Relaxed structures from a DFT study of SiHI2 adsorbed on Si-terminated CoSi2(111) precovered with 1.3 iPr-amd per nm²

They can include metastable forms and reference structures, such as a clean host or a free molecule. Learned potentials proposed many of the starting structures, and made any amorphous part.

A slab (C16Co48H35I2N4Si97), relaxed in rev-vdW-DF2 with the first 72 atoms held:
202
Lattice="13.1029 0 0 -6.5515 11.3475 0 0 0 30" pbc="T T F"
Si 4.368 0 6
Si 10.919 0 6
Si 1.092 1.891 6
Si 7.643 1.891 6
Si -2.184 3.783 6
Si 4.368 3.783 6
Si 1.092 5.674 6
Si 7.643 5.674 6
Si -2.184 7.565 6
Si 4.368 7.565 6
Si -5.46 9.456 6
Si 1.092 9.456 6
Co 2.184 0 6.772
Co 8.735 0 6.772
Co -1.092 1.891 6.772
Co 5.46 1.891 6.772
Co 2.184 3.783 6.772
Co 8.735 3.783 6.772
Co -1.092 5.674 6.772
Co 5.459 5.674 6.772
Co -4.368 7.565 6.772
Co 2.184 7.565 6.772
Co -1.092 9.456 6.772
Co 5.459 9.456 6.772
Si 0 0 7.544
Si 6.551 0 7.544
Si 3.276 1.891 7.544
Si 9.827 1.891 7.544
Si 0 3.783 7.544
Si 6.551 3.783 7.544
Si -3.276 5.674 7.544
Si 3.276 5.674 7.544
Si 0 7.565 7.544
Si 6.551 7.565 7.544
Si -3.276 9.456 7.544
Si 3.276 9.456 7.544
Si 2.184 0 9.088
Si 8.735 0 9.088
Si -1.092 1.891 9.088
Si 5.46 1.891 9.088
Si 2.184 3.783 9.088
Si 8.735 3.783 9.088
Si -1.092 5.674 9.088
Si 5.459 5.674 9.088
Si -4.368 7.565 9.088
Si 2.184 7.565 9.088
Si -1.092 9.456 9.088
Si 5.459 9.456 9.088
Co 0 0 9.861
Co 6.551 0 9.861
Co 3.276 1.891 9.861
Co 9.827 1.891 9.861
Co 0 3.783 9.861
Co 6.551 3.783 9.861
Co -3.276 5.674 9.861
Co 3.276 5.674 9.861
Co 0 7.565 9.861
Co 6.551 7.565 9.861
Co -3.276 9.456 9.861
Co 3.276 9.456 9.861
Si 4.368 0 10.633
Si 10.919 0 10.633
Si 1.092 1.891 10.633
Si 7.643 1.891 10.633
Si -2.184 3.783 10.633
Si 4.368 3.783 10.633
Si 1.092 5.674 10.633
Si 7.643 5.674 10.633
Si -2.184 7.565 10.633
Si 4.368 7.565 10.633
Si -5.46 9.456 10.633
Si 1.092 9.456 10.633
Si 6.56 0.026 12.187
Si 3.272 1.897 12.164
Si 9.841 1.875 12.186
Si -0.021 3.783 12.182
Si 6.559 3.776 12.186
Si 3.284 5.689 12.18
Si 9.826 5.668 12.182
Si 6.565 7.55 12.182
Si -0.01 7.576 12.18
Si -3.293 9.462 12.191
Si 3.285 9.46 12.176
Si 6.557 11.335 12.186
Co 4.366 0.011 12.932
Co 1.087 1.894 12.928
Co 4.366 3.788 12.928
Co 1.085 5.678 12.912
Co -2.2 7.57 12.931
Co 1.095 9.476 12.922
Co 7.671 1.904 12.962
Co 10.897 3.775 12.97
Co 7.655 5.654 12.954
Co 4.389 7.582 12.961
Co 7.629 9.438 12.962
Co 4.386 11.329 12.959
Si 2.185 7.572 13.649
Si -1.092 1.889 13.697
Si 5.466 1.899 13.685
Si 2.179 3.788 13.672
Si -1.102 5.676 13.685
Si 5.467 5.675 13.688
Si 8.733 7.55 13.746
Si -1.097 9.463 13.68
Si -4.374 11.345 13.683
Si 2.198 11.346 13.729
Si 8.736 3.78 13.798
Si 5.471 9.453 13.793
Si 4.367 0.008 15.247
Si 1.091 1.909 15.229
Si 4.351 3.795 15.223
Si 1.074 5.676 15.21
Si -2.208 7.568 15.244
Si 1.09 9.479 15.229
Si 7.677 1.879 15.272
Si 10.879 3.807 15.293
Si 7.688 5.634 15.262
Si 4.375 7.612 15.272
Si 7.639 9.418 15.278
Si 4.391 11.291 15.264
Co 2.171 7.573 15.913
Co 5.476 1.895 15.97
Co 11.978 1.908 15.994
Co 2.169 3.791 15.97
Co -1.106 5.69 15.974
Co 5.46 5.715 15.983
Co -1.1 9.462 15.973
Co -4.374 11.337 15.964
Co 8.733 7.535 16.083
Co 2.206 11.329 16.053
Co 8.721 3.798 16.206
Co 5.466 9.464 16.201
Si 0.028 0.089 16.59
Si 0 3.802 16.634
Si 6.453 3.818 16.583
Si 3.265 5.675 16.582
Si 0.01 7.574 16.564
Si -3.273 9.463 16.649
Si 9.856 1.817 16.728
Si 3.298 1.902 16.653
Si -0.006 11.335 16.658
Si 6.59 7.49 16.766
Si 3.247 9.445 16.777
Si -3.256 5.698 16.875
N 9.253 2.992 18.05
N 5.804 8.589 18.074
H 7.382 2.11 18.227
H -5.575 9.713 18.366
H -1.539 7.51 18.471
N 3.5 8.689 18.518
N -2.851 5.02 18.69
C 10.218 3.713 18.811
H 1.687 6.578 18.809
C 4.652 8.12 18.775
H 1.532 9.166 18.821
Si 2.752 1.675 18.897
C 8.118 2.503 18.95
C 6.763 9.285 19.037
H 1.296 1.422 19.138
H 7.315 4.529 19.099
H 5.489 11.056 19.103
H 9.028 0.57 19.271
H 11.229 1.903 19.333
H -3.107 7.7 19.281
C -2.094 7.297 19.393
C 2.29 8.607 19.401
H 4.066 6.193 19.463
H 7.865 7.461 19.494
H -0.918 3.38 19.601
H 5.791 6.52 19.635
C 11.176 2.942 19.675
C 7.476 3.642 19.733
C -2.126 5.818 19.733
C 4.799 6.971 19.723
C 1.709 7.222 19.698
H -1.09 5.435 19.787
C 6.062 10.412 19.789
C 8.493 1.335 19.852
H 0.671 7.368 20.033
C 7.491 8.358 20.011
I -2.576 11.111 20.029
H 6.494 3.313 20.107
H 7.562 0.878 20.225
H -1.603 7.843 20.213
H -6.286 11.031 20.297
H -4.747 8.908 20.411
I 3.201 3.594 20.5
H 2.244 6.702 20.503
H 3.005 10.341 20.532
H 8.089 3.937 20.598
H 5.378 10.016 20.555
H 9.093 1.631 20.725
H 10.895 2.942 20.739
C 2.548 9.361 20.709
H 4.624 7.256 20.773
H 6.868 8.056 20.864
C -2.815 5.668 21.097
H 9.276 6.098 21.054
H 1.588 9.517 21.224
H 10.209 4.635 21.45
H 3.198 8.785 21.384
H -2.24 6.233 21.846

A slab (C16Co48H35I2N4Si97), relaxed in rev-vdW-DF2 with the first 72 atoms held:
202
Lattice="13.1029 0 0 -6.5515 11.3475 0 0 0 30" pbc="T T F"
Si 4.368 0 6
Si 10.919 0 6
Si 1.092 1.891 6
Si 7.643 1.891 6
Si -2.184 3.783 6
Si 4.368 3.783 6
Si 1.092 5.674 6
Si 7.643 5.674 6
Si -2.184 7.565 6
Si 4.368 7.565 6
Si -5.46 9.456 6
Si 1.092 9.456 6
Co 2.184 0 6.772
Co 8.735 0 6.772
Co -1.092 1.891 6.772
Co 5.46 1.891 6.772
Co 2.184 3.783 6.772
Co 8.735 3.783 6.772
Co -1.092 5.674 6.772
Co 5.459 5.674 6.772
Co -4.368 7.565 6.772
Co 2.184 7.565 6.772
Co -1.092 9.456 6.772
Co 5.459 9.456 6.772
Si 0 0 7.544
Si 6.551 0 7.544
Si 3.276 1.891 7.544
Si 9.827 1.891 7.544
Si 0 3.783 7.544
Si 6.551 3.783 7.544
Si -3.276 5.674 7.544
Si 3.276 5.674 7.544
Si 0 7.565 7.544
Si 6.551 7.565 7.544
Si -3.276 9.456 7.544
Si 3.276 9.456 7.544
Si 2.184 0 9.088
Si 8.735 0 9.088
Si -1.092 1.891 9.088
Si 5.46 1.891 9.088
Si 2.184 3.783 9.088
Si 8.735 3.783 9.088
Si -1.092 5.674 9.088
Si 5.459 5.674 9.088
Si -4.368 7.565 9.088
Si 2.184 7.565 9.088
Si -1.092 9.456 9.088
Si 5.459 9.456 9.088
Co 0 0 9.861
Co 6.551 0 9.861
Co 3.276 1.891 9.861
Co 9.827 1.891 9.861
Co 0 3.783 9.861
Co 6.551 3.783 9.861
Co -3.276 5.674 9.861
Co 3.276 5.674 9.861
Co 0 7.565 9.861
Co 6.551 7.565 9.861
Co -3.276 9.456 9.861
Co 3.276 9.456 9.861
Si 4.368 0 10.633
Si 10.919 0 10.633
Si 1.092 1.891 10.633
Si 7.643 1.891 10.633
Si -2.184 3.783 10.633
Si 4.368 3.783 10.633
Si 1.092 5.674 10.633
Si 7.643 5.674 10.633
Si -2.184 7.565 10.633
Si 4.368 7.565 10.633
Si -5.46 9.456 10.633
Si 1.092 9.456 10.633
Si 0.016 0.014 12.184
Si 3.274 1.907 12.176
Si 9.833 1.857 12.178
Si 0.017 3.781 12.181
Si 6.542 3.788 12.181
Si 3.287 5.701 12.187
Si 9.809 5.663 12.164
Si 0.009 7.554 12.173
Si 6.539 7.577 12.187
Si -3.303 9.461 12.185
Si 3.273 9.455 12.18
Si -0.001 11.342 12.182
Co 4.349 0.007 12.927
Co 7.652 1.893 12.928
Co 10.907 3.754 12.902
Co 7.632 5.68 12.936
Co -2.2 7.565 12.919
Co 1.093 9.442 12.937
Co 1.11 1.909 12.962
Co 4.353 3.803 12.956
Co 1.121 5.668 12.977
Co 4.358 7.593 12.976
Co 7.623 9.466 12.974
Co 4.389 11.319 12.955
Si -1.112 5.662 13.574
Si 2.186 0.004 13.741
Si -1.087 1.881 13.693
Si 5.457 1.9 13.65
Si 8.738 3.795 13.697
Si 5.453 5.693 13.716
Si 8.728 7.565 13.709
Si -1.101 9.451 13.656
Si 2.19 11.338 13.691
Si 2.199 3.782 13.794
Si 2.176 7.569 13.78
Si 5.465 9.455 13.8
Si 4.384 0.002 15.235
Si 7.69 1.926 15.231
Si 10.91 3.765 15.203
Si 7.636 5.684 15.24
Si -2.173 7.555 15.238
Si 1.098 9.457 15.245
Si 1.138 1.901 15.263
Si 4.364 3.795 15.27
Si 1.178 5.66 15.3
Si 4.35 7.623 15.288
Si 7.626 9.46 15.296
Si 4.39 11.317 15.274
Co -1.03 5.63 15.796
Co 5.5 1.899 15.911
Co -1.074 9.452 15.935
Co 8.759 0.021 15.978
Co 12.024 1.861 15.986
Co 8.785 3.847 16.022
Co 5.417 5.704 16.017
Co -4.355 7.551 16.01
Co 2.212 0.002 16.066
Co 2.116 7.57 16.141
Co 2.225 3.747 16.187
Co 5.459 9.466 16.262
Si -0.054 3.767 16.525
Si 6.571 0.007 16.584
Si 6.584 3.809 16.593
Si -3.249 9.441 16.64
Si 0.053 0.052 16.724
Si 9.847 1.911 16.667
Si 6.597 7.51 16.699
Si 3.191 9.47 16.722
Si 3.337 1.845 16.757
Si -3.104 5.753 16.772
Si 3.302 5.753 16.821
Si -0.208 7.467 16.85
N 2.8 4.433 18.068
N 3.916 2.418 18.48
H 8.965 4.406 18.49
H 0.955 5.303 18.453
Si 5.345 9.31 18.508
H -0.361 9.392 18.484
N -2.656 5.798 18.603
N -0.909 7.432 18.594
C 3.831 3.701 18.737
H 4.548 0.493 18.775
H 0.862 2.703 18.787
H 6.637 2.033 18.883
C 1.68 4.731 19.059
H 4.72 8.094 19.141
C -1.722 6.535 19.219
H 5.813 4.233 19.272
C 9.529 4.853 19.333
C -0.514 8.69 19.33
C 4.586 1.421 19.373
H 10.999 3.242 19.396
H 1.612 8.276 19.435
H -2.556 9.419 19.504
C 1.036 3.446 19.58
C 4.789 4.427 19.63
H 4.626 5.508 19.583
H 7.975 6.35 19.598
C 6.055 1.665 19.741
I 4.044 11.112 19.834
H 2.664 6.496 19.907
I 7.496 9.408 19.927
H 6.498 0.703 20.04
H 0.063 3.679 20.033
C 10.184 3.652 20.012
H 9.426 2.857 20.099
C 0.818 8.687 20.072
C -1.658 9.298 20.13
C 2.11 5.606 20.234
C 8.469 5.557 20.177
H 2.699 0.894 20.34
H 1.095 9.73 20.291
H 1.656 2.98 20.358
H 7.71 4.81 20.461
H -1.335 10.289 20.47
C 3.708 1.234 20.614
H 6.171 2.356 20.587
H 4.73 4.095 20.679
C -1.507 6.319 20.698
H -1.119 5.301 20.839
H 1.207 5.944 20.756
H 10.556 3.853 21.026
H 2.713 5.053 20.967
H 0.806 8.146 21.03
H -1.94 8.732 21.028
H 8.844 6 21.11
H -0.767 7.009 21.1
H 3.63 2.169 21.189
H 4.152 0.48 21.278
H -2.429 6.403 21.283

A slab (C16Co48H35I2N4Si97), relaxed in rev-vdW-DF2 with the first 72 atoms held:
202
Lattice="13.1029 0 0 -6.5515 11.3475 0 0 0 30" pbc="T T F"
Si 4.368 0 6
Si 10.919 0 6
Si 1.092 1.891 6
Si 7.643 1.891 6
Si -2.184 3.783 6
Si 4.368 3.783 6
Si 1.092 5.674 6
Si 7.643 5.674 6
Si -2.184 7.565 6
Si 4.368 7.565 6
Si -5.46 9.456 6
Si 1.092 9.456 6
Co 2.184 0 6.772
Co 8.735 0 6.772
Co -1.092 1.891 6.772
Co 5.46 1.891 6.772
Co 2.184 3.783 6.772
Co 8.735 3.783 6.772
Co -1.092 5.674 6.772
Co 5.459 5.674 6.772
Co -4.368 7.565 6.772
Co 2.184 7.565 6.772
Co -1.092 9.456 6.772
Co 5.459 9.456 6.772
Si 0 0 7.544
Si 6.551 0 7.544
Si 3.276 1.891 7.544
Si 9.827 1.891 7.544
Si 0 3.783 7.544
Si 6.551 3.783 7.544
Si -3.276 5.674 7.544
Si 3.276 5.674 7.544
Si 0 7.565 7.544
Si 6.551 7.565 7.544
Si -3.276 9.456 7.544
Si 3.276 9.456 7.544
Si 2.184 0 9.088
Si 8.735 0 9.088
Si -1.092 1.891 9.088
Si 5.46 1.891 9.088
Si 2.184 3.783 9.088
Si 8.735 3.783 9.088
Si -1.092 5.674 9.088
Si 5.459 5.674 9.088
Si -4.368 7.565 9.088
Si 2.184 7.565 9.088
Si -1.092 9.456 9.088
Si 5.459 9.456 9.088
Co 0 0 9.861
Co 6.551 0 9.861
Co 3.276 1.891 9.861
Co 9.827 1.891 9.861
Co 0 3.783 9.861
Co 6.551 3.783 9.861
Co -3.276 5.674 9.861
Co 3.276 5.674 9.861
Co 0 7.565 9.861
Co 6.551 7.565 9.861
Co -3.276 9.456 9.861
Co 3.276 9.456 9.861
Si 4.368 0 10.633
Si 10.919 0 10.633
Si 1.092 1.891 10.633
Si 7.643 1.891 10.633
Si -2.184 3.783 10.633
Si 4.368 3.783 10.633
Si 1.092 5.674 10.633
Si 7.643 5.674 10.633
Si -2.184 7.565 10.633
Si 4.368 7.565 10.633
Si -5.46 9.456 10.633
Si 1.092 9.456 10.633
Si 6.559 0.028 12.181
Si 13.1 0.001 12.173
Si 3.284 1.87 12.186
Si 9.839 1.879 12.177
Si -0.026 3.78 12.186
Si 6.564 3.785 12.165
Si -3.256 5.692 12.181
Si 3.284 5.69 12.176
Si 6.568 7.542 12.178
Si -0.001 7.58 12.166
Si -3.292 9.461 12.176
Si 3.246 9.464 12.179
Co 1.089 1.891 12.927
Co 4.375 3.784 12.913
Co 1.09 5.682 12.914
Co 4.379 7.59 12.926
Co 7.62 9.457 12.941
Co 4.377 11.33 12.948
Co 7.672 1.925 12.965
Co 10.883 3.777 12.978
Co 7.676 5.644 12.969
Co -2.166 7.606 12.963
Co 1.051 9.475 12.969
Co -2.173 11.315 12.97
Si 8.739 0.007 13.69
Si 5.467 1.898 13.661
Si 12.011 1.881 13.714
Si 2.185 3.785 13.671
Si -1.089 5.684 13.659
Si 5.464 5.676 13.658
Si -4.365 7.573 13.668
Si 2.179 7.573 13.663
Si -4.377 11.344 13.709
Si 8.739 3.781 13.82
Si -1.093 9.463 13.818
Si 5.456 9.453 13.751
Si 1.085 1.887 15.226
Si 4.354 3.783 15.219
Si 1.099 5.664 15.222
Si 4.37 7.587 15.219
Si 7.591 9.458 15.24
Si 7.659 1.963 15.284
Si 10.884 3.753 15.291
Si 7.654 5.608 15.279
Si -2.116 7.614 15.279
Si 1.031 9.444 15.283
Si -2.186 11.308 15.282
Si 4.394 11.304 15.252
Co 5.437 1.882 15.93
Co -1.087 5.648 15.928
Co 5.458 5.688 15.931
Co -4.355 7.562 15.943
Co 2.187 7.574 15.937
Co 8.73 0.008 15.973
Co 12.003 1.874 16.028
Co 2.178 3.774 15.972
Co -4.381 11.333 16.021
Co 5.461 9.441 16.22
Co 8.701 3.784 16.433
Co -1.084 9.434 16.409
Si -3.224 5.755 16.545
Si 6.596 0.089 16.581
Si 3.255 1.897 16.634
Si 0.017 3.771 16.648
Si 3.274 5.678 16.578
Si 6.597 7.496 16.613
Si -3.383 9.444 16.636
Si 3.199 9.461 16.635
Si 0.024 0.039 16.723
Si 9.869 1.794 16.676
Si 6.434 3.772 16.752
Si 0.056 7.466 16.768
H 4.731 0.013 18.326
H 4.379 4.084 18.312
H 10.711 4.121 18.294
Si 5.206 8.961 18.409
N -1.155 9.426 18.431
N 8.681 3.881 18.462
H 1.683 6.29 18.512
N 6.379 3.803 18.556
N -0.018 7.414 18.58
H 4.369 7.772 18.759
C 9.999 4.103 19.134
C -1.564 10.675 19.149
H 4.598 1.83 19.209
C 5.039 3.939 19.187
C 7.57 3.869 19.192
H -3.482 6.258 19.157
C -0.723 8.409 19.168
H 6.645 0.772 19.327
C 1.016 6.633 19.326
H -0.063 4.742 19.359
H -3.575 9.928 19.547
H 5.32 6.061 19.599
H 2.15 8.455 19.659
H 9.956 2.03 19.816
C -3.021 5.483 19.792
C 4.507 2.691 19.877
H -1.549 2.77 19.859
H -1.967 5.748 19.926
I 7.265 8.255 19.853
C -0.335 11.275 19.89
H 3.244 0.253 20.02
C 10.487 2.964 20.042
C 0.551 5.359 20.031
H 0.474 10.541 20.006
C -2.84 10.606 19.998
I 4.266 10.678 20.032
H 3.437 2.841 20.09
C 4.851 5.18 20.051
H 3.771 5.367 20.128
C 1.868 7.547 20.21
H 1.44 4.765 20.297
H 2.796 7.038 20.5
C -1.074 8.29 20.631
C 7.572 3.93 20.697
H -2.167 8.229 20.717
H 5.007 2.463 20.83
H 9.594 5.518 20.776
H 5.94 0.297 20.889
H 7.444 4.97 21.031
H -0.008 5.54 20.962
H -2.67 10.3 21.038
H 10.373 3.181 21.115
H 6.741 3.342 21.099
H 8.497 3.539 21.119
H 5.232 5.061 21.074
H -0.658 7.383 21.068
H 1.363 7.847 21.138
H -0.736 9.15 21.221

A slab (C16Co48H35I2N4Si97), relaxed in rev-vdW-DF2 with the first 72 atoms held:
202
Lattice="13.1029 0 0 -6.5515 11.3475 0 0 0 30" pbc="T T F"
Si 4.368 0 6
Si 10.919 0 6
Si 1.092 1.891 6
Si 7.643 1.891 6
Si -2.184 3.783 6
Si 4.368 3.783 6
Si 1.092 5.674 6
Si 7.643 5.674 6
Si -2.184 7.565 6
Si 4.368 7.565 6
Si -5.46 9.456 6
Si 1.092 9.456 6
Co 2.184 0 6.772
Co 8.735 0 6.772
Co -1.092 1.891 6.772
Co 5.46 1.891 6.772
Co 2.184 3.783 6.772
Co 8.735 3.783 6.772
Co -1.092 5.674 6.772
Co 5.459 5.674 6.772
Co -4.368 7.565 6.772
Co 2.184 7.565 6.772
Co -1.092 9.456 6.772
Co 5.459 9.456 6.772
Si 0 0 7.544
Si 6.551 0 7.544
Si 3.276 1.891 7.544
Si 9.827 1.891 7.544
Si 0 3.783 7.544
Si 6.551 3.783 7.544
Si -3.276 5.674 7.544
Si 3.276 5.674 7.544
Si 0 7.565 7.544
Si 6.551 7.565 7.544
Si -3.276 9.456 7.544
Si 3.276 9.456 7.544
Si 2.184 0 9.088
Si 8.735 0 9.088
Si -1.092 1.891 9.088
Si 5.46 1.891 9.088
Si 2.184 3.783 9.088
Si 8.735 3.783 9.088
Si -1.092 5.674 9.088
Si 5.459 5.674 9.088
Si -4.368 7.565 9.088
Si 2.184 7.565 9.088
Si -1.092 9.456 9.088
Si 5.459 9.456 9.088
Co 0 0 9.861
Co 6.551 0 9.861
Co 3.276 1.891 9.861
Co 9.827 1.891 9.861
Co 0 3.783 9.861
Co 6.551 3.783 9.861
Co -3.276 5.674 9.861
Co 3.276 5.674 9.861
Co 0 7.565 9.861
Co 6.551 7.565 9.861
Co -3.276 9.456 9.861
Co 3.276 9.456 9.861
Si 4.368 0 10.633
Si 10.919 0 10.633
Si 1.092 1.891 10.633
Si 7.643 1.891 10.633
Si -2.184 3.783 10.633
Si 4.368 3.783 10.633
Si 1.092 5.674 10.633
Si 7.643 5.674 10.633
Si -2.184 7.565 10.633
Si 4.368 7.565 10.633
Si -5.46 9.456 10.633
Si 1.092 9.456 10.633
Si 6.558 0.018 12.186
Si 3.27 1.895 12.165
Si 9.841 1.875 12.185
Si -0.016 3.787 12.184
Si 6.555 3.777 12.185
Si 3.282 5.695 12.182
Si 9.826 5.669 12.181
Si -0.007 7.575 12.18
Si 6.561 7.551 12.184
Si -3.287 9.461 12.188
Si 3.282 9.457 12.179
Si -6.543 11.333 12.187
Co 4.366 0.007 12.935
Co 1.087 1.893 12.929
Co 4.361 3.791 12.927
Co 1.09 5.685 12.919
Co -2.195 7.57 12.928
Co 1.093 9.467 12.927
Co 7.667 1.9 12.951
Co 10.9 3.776 12.968
Co 7.652 5.654 12.951
Co 4.384 7.584 12.969
Co 7.639 9.435 12.957
Co 4.387 11.329 12.956
Si 5.463 1.9 13.674
Si 12.01 1.889 13.701
Si 2.176 3.792 13.674
Si -1.097 5.675 13.681
Si 5.464 5.676 13.689
Si 8.739 7.545 13.743
Si 2.187 7.575 13.687
Si -1.095 9.461 13.692
Si -4.374 11.345 13.688
Si 2.197 11.342 13.718
Si 8.734 3.775 13.785
Si 5.48 9.455 13.784
Si 1.091 1.909 15.229
Si 4.338 3.803 15.222
Si 1.085 5.701 15.223
Si -2.191 7.57 15.239
Si 1.083 9.468 15.235
Si -2.185 11.346 15.249
Si 7.668 1.87 15.256
Si 10.873 3.808 15.288
Si 7.686 5.63 15.255
Si 4.374 7.62 15.284
Si -5.433 9.409 15.267
Si 4.395 11.289 15.261
Co 5.465 1.894 15.953
Co 11.964 1.911 16.003
Co 2.165 3.801 15.971
Co -1.095 5.695 15.962
Co 5.452 5.716 15.984
Co 2.175 7.591 15.974
Co -1.097 9.461 15.994
Co -4.37 11.333 15.974
Co 2.201 11.324 16.034
Co 8.754 7.511 16.08
Co 8.707 3.78 16.183
Co 5.511 9.473 16.172
Si 0.027 0.105 16.59
Si 3.293 1.907 16.645
Si -0.005 3.794 16.606
Si 6.444 3.817 16.554
Si 3.259 5.684 16.628
Si -0.007 7.571 16.638
Si 9.837 1.799 16.733
Si 6.598 7.488 16.736
Si -3.264 9.445 16.666
Si -0.004 11.344 16.651
Si -3.235 5.656 16.85
Si 3.289 9.476 16.771
N 9.188 2.975 18.035
N 5.906 8.634 18.05
H 7.261 2.216 18.198
H -5.438 9.725 18.246
N -2.766 4.934 18.603
N 3.639 8.917 18.558
C 10.183 3.651 18.799
C 4.758 8.28 18.809
Si 2.769 1.784 18.9
C 8.015 2.56 18.926
H 7.348 4.639 19.047
H -2.013 6.798 19.013
H 1.619 7.108 18.986
C 6.954 9.278 18.962
H 1.788 9.672 18.955
H 0 5.262 19.062
H 1.313 1.545 19.158
H 8.042 7.42 19.214
H 5.743 11.08 19.216
H 8.773 0.571 19.299
H -1.038 2.934 19.514
C 2.497 9.03 19.512
H 10.748 1.763 19.63
C -2.055 5.837 19.559
C 7.457 3.753 19.693
H 4.028 6.479 19.67
H 5.79 6.619 19.678
C 8.263 1.374 19.848
C 10.998 2.82 19.752
C 4.862 7.18 19.817
C 7.748 8.293 19.814
C 6.356 10.389 19.816
C -0.626 5.463 19.942
C 1.753 7.75 19.866
H 6.461 3.496 20.084
H -4.43 8.796 20.138
I -2.557 11.252 20.092
H 7.28 0.986 20.164
H 0.757 8.052 20.223
H -5.927 10.963 20.271
I 3.231 3.772 20.412
H 8.1 4.018 20.547
H -0.202 6.318 20.478
H -0.57 4.609 20.627
H 9.149 6.238 20.574
H 5.739 9.984 20.633
H 3.496 10.678 20.558
H 2.239 7.174 20.666
H 7.212 7.968 20.717
H 8.828 1.631 20.755
H 10.845 3.107 20.804
C -2.908 6.027 20.817
C 2.922 9.771 20.782
H 4.817 7.543 20.857
H 2.02 10.063 21.34
H -2.51 6.876 21.394
H 3.525 9.129 21.441
H -2.872 5.138 21.465
